DFT results

formula, case, method, remark, result
rutile TiO2, "(001) film clamped to the lattice of RhO2, space group P42/mnm, the ideal rutile cell's axes a ≤ b, single domain at 0 K and fixed strain", PBEsol, the same calculation in r2SCAN+rVV10 missed its lab check; undoped rutile TiO2 comes out much too soft, mean static dielectric constant ε0 266; static dielectric constant perpendicular to the film 391; static relative permittivity along the a axis 204; εb(0) 204; static dielectric constant along c 391
"tin-doped Hf0.5Zr0.5O2, monoclinic P21/c polymorph, 6.25% cation-site doping", "polar-phase (001) in-plane lattice, ε∥ = -2%, this phase in its lowest-energy epitaxial orientation, single quasirandom Hf15Zr15Sn2O64 supercell", r2SCAN+rVV10, not checked against measurements, "mean static relative permittivity at constant strain 17.6; static ε^S33 in the film frame, long axis along the normal and twofold axis in the plane 15.2; ε∞ (mean) 4.74; lowest principal static dielectric constant at constant strain 14.8; intermediate principal static dielectric constant at constant strain 18.4; largest principal static εr at constant strain 19.5"